Computed values

formula	case	method	remark	Fermi level above the amorphous InGaZnO4 VBM at which charge states 0 and -2 have equal formation energy [eV]
a Si vacancy with added 2 H near the interface of amorphous SiO2 on amorphous InGaZnO4	1.8 Å into the amorphous SiO2 from interface 1	TASK	one site in one model; includes a wider rearrangement of the stack; an unsure charge correction; the same calculation in HSE06 missed its lab check	0.72